Q: What does r²SCAN give for InCo$_{13}$La$_6$ (I4/mcm, tetragonal)?
A: The volume is 19.1 Å3/atom.

Q: What does r²SCAN give for Ru$_3$Cr (P6$_3$/mmc, hexagonal)?
A: The maximum on-site magnetic moment is 2.39 μ_B, the saturation magnetisation μ_0M_s is 0.17 T, the abs(P(E$_F$)) is 3 % and the min(E$_{non}$-FM) − E$_{FM}$ is 16 meV per magnetic atom.

Q: What does PBE+U give for Mn$_5$O$_8$ (C2/m, monoclinic)?
A: The mass per unit volume is 4.63 g/cm3.
Experiment gives it a density of 4.85 g/cm³ (monoclinic, 293 K).

Q: What does r²SCAN give for elpasolite CoNaRb$_2$F$_6$ (bands: r2scan)?
A: The frontier d-band width W is 2.77 eV, the largest transfer integral within the frontier d-band manifold is 0.027 eV and the variation in orbital energy among the frontier d orbitals is 2.59 eV.

Q: What does HSE06 give for Cu$_4$KBr$_5$ (I$\bar{4}$, tetragonal)?
A: The volume is 26.9 Å3/atom.

Q: What does GGA-PBE give for NaSbF6 (R-3)?
A: The mass per unit volume is 2.94 g/cm3, the ΔE vs. competing phases is -191 meV/atom and the atomisation energy per atom is 3.84 eV per atom.

Q: What does r²SCAN+rVV10 give for YBaLiSe$_3$ (P2$_1$/m, monoclinic)?
A: The volume is 27.4 Å3/atom.

Q: What does r²SCAN+U give for Mo$_3$Mg$_2$SrO$_{12}$ (R$\bar{3}$c, rhombohedral)?
A: The mass per unit volume is 3.39 g/cm3.

Task: estimate the r²SCAN result for antipovite (Cu$_5$O$_{10}$P$_2$).
Answer: net spin moment 0.00 μ_B/atom

Q: What does the RPA on formation and cohesion (on PBEsol's orbitals) give for LiYZr2O6 (Pmc21)?
A: The RPA atomization energy per atom is 6.67 eV per atom.

Task: estimate the r²SCAN+rVV10 result for Y$_4$C$_2$Cl$_5$ (Immm, orthorhombic).
Answer: net spin moment 0.00 μ_B/atom

Q: What does GGA-PBE give for SnPtGd (P$\bar{6}$2m, hexagonal)?
A: The mass per unit volume is 11.63 g/cm3, the atomisation energy per atom is 5.21 eV per atom and the density of states at the Fermi level is 0.35 per eV per atom.

Task: estimate the r²SCAN result for VLaKO$_4$ (P4/nmm, tetragonal).
Answer: volume 13.8 Å3/atom

Q: What does r²SCAN give for Lu$_4$LaS$_5$ (I4/mmm, tetragonal) (spin polarisation off)?
A: The E$_f$ is -2.08 eV per atom.

Task: estimate the r²SCAN result for K6CdO4 (P63mc).
Answer: mass per unit volume 3.18 g/cm3 and atomisation energy per atom 2.86 eV per atom

Task: estimate the r²SCAN result for c-tricarbon tetranitride (spin polarisation off).
Answer: mass per unit volume 3.84 g/cm3 and atomisation energy per atom 5.31 eV per atom
Measurements on C3N4 (cubic (c-C3N4), primitive) find a density of 2.62 g/cm³ (X-ray density, recovered to ambient, X-ray diffraction).

Q: What does GGA-PBE give for CsCaYCl6 (P-31c)?
A: The net spin moment is 0.00 μ_B/atom.

Task: estimate the r²SCAN result for rhombohedral Ba2ThSb4 (No. 166).
Answer: volume 37.6 Å3/atom

Task: estimate the r²SCAN result for Li9Sn (I41/a).
Answer: mass per unit volume 1.56 g/cm3, atomisation energy per atom 1.94 eV per atom and density of states at the Fermi level 0.26 per eV per atom

Task: estimate the r²SCAN+rVV10 result for WCu$_4$Se$_5$ (I$\bar{4}$, tetragonal).
Answer: shear modulus of elasticity 16 GPa and Young's modulus E 34 GPa

Task: estimate the r²SCAN result for Fe$_3$Ca$_2$As$_4$ (P2/c, monoclinic).
Answer: E$_f$ -0.61 eV per atom

Q: What does r²SCAN+U give for RhFeF$_8$ (C2/m, monoclinic)?
A: The E$_f$ is -1.97 eV per atom.

Task: estimate the r²SCAN result for strontium molybdate(VI) (I4$_1$/amd, tetragonal).
Answer: net spin moment 0.00 μ_B/atom

Task: estimate the r²SCAN result for Ba2LaCuZrO7 (I4mm).
Answer: maximum on-site magnetic moment 0.71 μ_B, saturation magnetisation μ_0M_s 0.00 T and min(E$_{non}$-FM) − E$_{FM}$ -112 meV per magnetic atom

Task: estimate the r²SCAN+rVV10 result for MnCdTe$_2$ (R3m, rhombohedral).
Answer: maximum on-site magnetic moment 4.37 μ_B, saturation magnetisation μ_0M_s 0.00 T and min(E$_{non}$-FM) − E$_{FM}$ -54 meV per magnetic atom

Q: What does r²SCAN+U give for NiPdO$_5$P (C2/c, monoclinic)?
A: The E$_f$ is -1.57 eV per atom.

Task: estimate the r²SCAN result for Rb3InHfO5 (C2/m).
Answer: E$_f$ -2.20 eV per atom

Q: What does G0W0 from r²SCAN (with r²SCAN's spin-orbit coupling added) give for ZnTaO3F (P-1)?
A: The computed G0W0+SOC direct band gap is 6.62 eV and the computed offset of the smallest direct gap above the band gap in G0W0 with SOC is 0.25 eV.

Q: What does r²SCAN+rVV10 give for AgSbI$_4$ (P2/m, monoclinic)?
A: The volume is 36.8 Å3/atom.

Task: estimate the r²SCAN result for La2CuO3F2 (Cccm).
Answer: volume 13.2 Å3/atom

Task: estimate the GGA-PBE result for Hf$_5$Sc$_2$O$_{13}$ (P1, triclinic).
Answer: E$_f$ -3.42 eV per atom

Task: estimate the the RPA on the volume (on PBEsol's orbitals) result for NaNiIO6 (P312).
Answer: V$_{RPA}$ 12.25 Å3/atom